PBEsol run on Mn at the Σ17 (410)[001] symmetric tilt grain boundary in fcc Cu, GB solute coverage = 1.26 atoms nm⁻² (remark: the same calculation in r2SCAN missed its lab check) finished: impurity segregation energy at its preferred segregation site, relative to its preferred site in bulk copper (negative if bound) = -0.40 eV